r2SCAN meta-GGA predicts that the Ta–N complex (Ta_{Hf}–Nᵢ) in monoclinic HfO₂ (charge 0, on the O site with 3 Hf at 2.04 to 2.14 Å, atom: Ta with 7 O at 1.99 to 2.30 Å and 1 N at 2.04 Å, part of the defect) has a Bader charge of Ta (ground state) of 2.86 e.
HSE06 hybrid DFT predicts that Cd on Ti's site in tetragonal BaTiO3 (P4mm) (remark: the perfect host is probably unstable at 0 K; the host's gap is unsure) has a transition level above valence band (0/-2) of 0.55 eV and a transition level below conduction band (0/-2) of 2.79 eV.
harmonic transition-state theory on rev-vdW-DF2 gives SiICH₃* dissociation to SiCH₃* + I* on the Ti₅Si₃(0001) surface exposing both Si and Ti (remark: this method missed its lab check on barriers; the program warned about an electronic state; the saddle is mainly another motion than the bond's breaking) a log10 of the forward rate constant in s⁻¹ (200 °C) of 5.1, a log10 of the forward rate constant in s⁻¹ (300 °C) of 6.5, a log10 of the forward rate constant in s⁻¹ (400 °C) of 7.4 and a log10 of the backward rate constant in s⁻¹ (300 °C, per site at unit coverages) of -3.2.
LAK on r2SCAN geometries gives substitutionally Nb-doped MgZnO₂ (Pmc21, 6.25% of Zn sites, 1.3×10²¹ cm⁻³) (ordered alloy, periodic array of neutral dopants, at the undoped r2SCAN lattice, no spin-orbit coupling) (remark: the same calculation in HSE06 missed its lab check) an optical effective mass along a (undoped host with as many electrons in rigid bands) of 0.496 m_e, an optical effective mass along b (undoped host with as many electrons in rigid bands) of 0.514 m_e and an optical effective mass along c (undoped host with as many electrons in rigid bands) of 0.505 m_e.
GGA-PBEsol predicts that Cu diffusion along the (10-11)[1-210] symmetric tilt grain boundary in hcp Ru (remark: the same calculation in r2SCAN missed its lab check) has an activation energy including any defect formation (along [1-210]) of 4.09 eV, an activation energy including any defect formation (along [10-1-2]) of 4.76 eV, an activation energy in the easiest direction minus the bulk's of -0.93 eV and an activation energy in the easiest direction minus the bulk's, plus the segregation energy of -1.49 eV.
PBEsol on r2SCAN geometries predicts that solute Zn atoms in Ni-Al compound Ni₂Al₃ (P-3m1) (rich limits set by the pure elements or spontaneous vacancies, ignoring other compounds) (remark: the same calculation in r2SCAN missed its lab check; this route is in doubt) has an equilibrium activation energy of diffusion by Ni vacancies, from its most stable site (Ni-rich) of 6.43 eV, an equilibrium activation energy of diffusion by Al vacancies, from its most stable site (Ni-rich) of 2.74 eV, an equilibrium activation energy of diffusion by Ni vacancies, from its most stable site (Al-rich) of 3.23 eV and an equilibrium activation energy of diffusion by Al vacancies, from its most stable site (Al-rich) of 4.72 eV.
r2SCAN meta-GGA predicts that a Ga atom (neighbours O at 1.85, 1.85, 1.86 and 1.92 Å; nearest metal Ga at 3.00 Å; 2.15 Å from the defect) at an O vacancy with one H 2.3 Å away (charge 0; as H on metal; the missing O was bonded to 3 Ga; the metals nearest to the vacant site are Ga at 1.8 Å, Ga at 2.0 Å, Ga at 2.2 Å, Ga at 3.1 Å and Zn at 3.4 Å) in amorphous Ga-Zn oxide (Ga:Zn = 5:1) (remark: a learned potential made the glass; this form is never the stable one in HSE06) has a net s spin on the atom (in its PAW sphere) of 0.002 electrons, a net p spin on the atom (in its PAW sphere) of 0.010 electrons and a net d spin on the atom (in its PAW sphere) of 0.008 electrons.
RPBE on rescaled r2SCAN geometries predicts that one additional H atom incorporated in an amorphous W₆₄B₂₀N₁₆ matrix (in one cell, at the highest saddle of the easiest endless path, with nearby atoms W 1.74, W 1.79, W 1.86 Å away, without zero-point energy) (remark: not checked against measurements; for H in metallic glasses such barriers are mostly above the measured ones; a learned potential made the glass) has an activation energy of permeation (per atom, from H2 gas) of 1.10 eV and an activation energy of diffusion of 1.03 eV.
LAK on r2SCAN geometries gives an O atom (bonded to 4 In at 2.11 to 2.27 Å) in a-In₂O₃ (defect-free, quenched sample 7) (remark: such values missed their lab check; a learned potential made the glass; the sign means little, as η is near 1) a quadrupole coupling C_Q of ¹⁷O of 2.30 MHz.
r2SCAN+rVV10//rev-vdW-DF2 gives the reaction SiHCl3* → SiHCl2* + Cl* on Si-terminated PtSi(011) (axes b < a < c) precovered with 3.8 CH3 per nm² (1.58 nm² cell) (remark: the same calculation in rev-vdW-DF2 missed its lab check on clean surfaces' barriers; the saddle is mainly another motion than the bond's breaking; the clean surface's value is doubtful; it binds differently on the clean surface) an energy of the transition state less that on the clean surface, both relative to the gas of -0.09 eV.
HSE06 hybrid DFT gives Ga on As's site next to Te on As's site in zinc-blende GaAs (F-43m) (in its lowest form at each charge) a relaxation volume (charge -1, Fermi level at the valence band top) of 18.3 Å³, a relaxation volume (charge -1, Fermi level at the conduction band bottom) of -0.5 Å³, a slope of the formation energy with tensile biaxial strain in the (001) plane (charge -1, Fermi level at the valence band top, minimum over orientations) of -96 meV/%, a slope of the formation energy with tensile biaxial strain in the (001) plane (charge -1, Fermi level at the valence band top, maximum over orientations) of -91 meV/%, a slope of the formation energy with tensile strain under uniaxial stress along [110] (charge -1, Fermi level at the valence band top, minimum over orientations) of -47 meV/% and a slope of the formation energy with tensile strain under uniaxial stress along [110] (charge -1, Fermi level at the valence band top, maximum over orientations) of -43 meV/%.
r2SCAN on HSE06 geometries predicts that Si on Al's site next to Ti on Al's site in wurtzite AlN (P63mc) (charge -1, spin 3/2, about C1 symmetry, nucleus: Al with 4 N at 1.80 to 1.90 Å, 3.19 Å from the atom with the most spin) (remark: the isotropic part lacks core polarization) has an isotropic ²⁷Al hyperfine coupling a of 16.2 MHz and an axial ²⁷Al hyperfine coupling b (A∥ = a + 2b) of 0.79 MHz.
HSE06 hybrid DFT predicts that the La–La complex (La_{Ca}–La_{Ca}) in cubic CaF₂ (in its lowest form at each charge) (remark: the pair may not be bound; not checked against measurements) has a lowest principal value of the elastic dipole (positive if it expands the crystal) (charge +2, Fermi level at the valence band top) of 12.0 eV, a middle principal value of the elastic dipole (positive if it expands the crystal) (charge +2, Fermi level at the valence band top) of 12.2 eV and a highest principal value of the elastic dipole (positive if it expands the crystal) (charge +2, Fermi level at the valence band top) of 12.4 eV.
HSE06 on r2SCAN+rVV10 geometries gives zinc blende ZnO co-doped with 4.17% Li and 4.17% Sc on the cation sites (stress-free, one quasi-random Zn44Li2Sc2O48 cell) (remark: this method missed its lab check) a calculated band gap (counting any defect levels) of 2.44 eV.
HSE06 on r2SCAN geometries gives GaN (P63mc) with Ca on 6.25% of the Ga sites (2.7×10²¹ cm⁻³) (periodic array of neutral dopants, at the undoped r2SCAN lattice, no spin-orbit coupling) (remark: not checked against measurements; the valence band edge is ill-defined) a shift on doping of the lowest level into which the valence band edge splits (minority spin) of -0.093 eV, a spectral weight of the lowest level into which the valence band edge splits (minority spin) of 71 %, a shift on doping of the second-lowest level into which the valence band edge splits (minority spin) of 0.819 eV and a spectral weight of the second-lowest level into which the valence band edge splits (minority spin) of 21 %.
ωB97M-V/SMD//B3LYP-D4 gives the H₃PO₄-facilitated splitting of the Si–N linkage of Si(NHSiH₃)₂(NH₂)-NHSiH₃ (a molecular model of silicon nitride) by water in aqueous media (3 further explicit waters, etchant at 1 mol/L, associative path) (remark: this method missed its lab check; another of the molecules may react from a side branch more easily; ωB97M-V's Si-N barriers are far below those from measured etch rates) a gas-phase electronic part of the Gibbs energy barrier at 25 °C of 62.7 kJ/mol, a continuum solvation part of the Gibbs energy barrier at 25 °C of -41.9 kJ/mol, a zero-point part of the Gibbs energy barrier at 25 °C of 6.4 kJ/mol, a thermal enthalpy part of the Gibbs energy barrier at 25 °C of -3.5 kJ/mol and an entropic (-TΔS) part of the Gibbs energy barrier at 25 °C of 9.3 kJ/mol.
r2SCAN meta-GGA predicts that Au_Si–H complex near the interface of HfO₂/SiO₂ on Si₀.₇₅Ge₀.₂₅(001) strained to Si (3.0 Å into the Si0.75Ge0.25 from interface 1, the upper (001) face of Si0.75Ge0.25 against SiO2) (remark: one site in one model; not checked against measurements) has a passivation reaction energy (negative if exothermic) exchanging atoms with H2 molecules (Fermi level at mid-gap of Si0.75Ge0.25) of 0.34 eV.
LAK on r2SCAN geometries gives an H atom (of a hydroxyl; nearest O at 1.018 and 1.53 Å; its O has Ga at 1.86 Å (which has 4 O), Zn at 1.97 Å (4 O)) at interstitial H (charge +1; as a hydroxyl; nearest metals Ga at 2.2 Å, Zn at 2.3 Å, Zn at 2.3 Å, Zn at 2.7 Å and Zn at 2.8 Å) in a-InGaZnO (In:Ga:Zn = 1:3:6) (remark: such values missed their lab check, which had only other elements; a learned potential made the glass; includes a lasting rearrangement of the glass) a quadrupole coupling C_Q of ²H of 0.145 MHz and a field-gradient asymmetry η of 0.24.
r2SCAN meta-GGA gives an O atom (of a hydroxyl; neighbours Zn at 2.00 Å (which has 4 O), Zn at 2.08 Å (4 O), Zn at 2.10 Å (4 O); H at 0.972 Å; 0.97 Å from the defect) at interstitial H (charge -1; as a hydroxyl; nearest metals In at 2.5 Å, Zn at 2.5 Å, Zn at 2.6 Å, Zn at 2.6 Å and Zn at 2.7 Å) in amorphous indium zinc oxide with an atomic In:Zn ratio of 1:3 (remark: such values missed their lab check; a learned potential made the glass; it may ionize in a larger cell; metals trap two of the electrons, and in HSE06 such forms are almost never as stable as charge +1; includes a lasting rearrangement of the glass) a quadrupole coupling C_Q of ¹⁷O of -5.88 MHz and a field-gradient asymmetry η of 0.31.
HISS gives a Si-site vacancy close to the interface of a ZrO₂/SiO₂ bilayer on Si(001) (1.7 Å into the Si from interface 1, the upper (001) face of Si against SiO2, at a site bonded to 4 Si, Fermi level at the VBM of Si, against Si) (remark: one site in one model; the defect moves or rebonds away from this site; not checked against measurements) a formation energy (charge +2) of 3.20 eV.
RPBE//rev-vdW-DF2 predicts that the reaction Si₃H₈* → SiH₃SiH₂* + SiH₃* on Si-terminated C54-TiSi₂(111) precovered with 4.4 CH₃CH(CH₃)O per nm² (1.36 nm² cell) (remark: the layer has a lower arrangement that the search missed; the saddle has no imaginary mode on a rigid slab; the surface itself rearranges; counts from the reactant's rearranged layer; the top may be too high, as its layer is in a higher form than the reactant's; the search may have missed a lower arrangement of the layer) has an energy of the transition state relative to the gas-phase reactant of 4.11 eV.
PBEsol on HSE06 geometries gives a Ge atom occupying a Hf lattice site in hafnon (HfSiO₄) (charge +1, spin 1/2, about C1 symmetry, nucleus: Si with 4 O at 1.57 to 1.67 Å, 1.67 Å from the atom with the most spin) a net spin on the atom (in its Voronoi cell) of -0.009 electrons.
HSE06 hybrid DFT predicts that an Y atom occupying a Zr lattice site in ZrSiO₄ (I4₁/amd) (net spin 2 μB at charge +1 and 1 μB at charge 0) has a transition level above valence band (+1/0) of 0.05 eV and a transition level below conduction band (+1/0) of 6.41 eV.
HSE06-D3//r2SCAN+rVV10 predicts that O₃ on α-cristobalite SiO₂ (101) with 4.9 Si-H groups per square nanometre (coverage 0.61 per nm², intact) (remark: not checked against measurements; at best metastable, as a reacted form is lower in r2SCAN+rVV10) has an adsorption energy (negative if bound) of -0.15 eV.